compound; symmetry; functional; result
CaMnO2Cl; C2/m; r²SCAN; "Neel temperature 96 K; mean field temperature 299 K; Curie Weiss temperature -262 K; magnon bandwidth 38 meV; fastest magnon speed 14 km/s; slowest magnon speed 0.94 km/s"
MoPt6Zn; P4/mmm; r²SCAN; "Neel temperature 109 K; Curie Weiss temperature 164 K"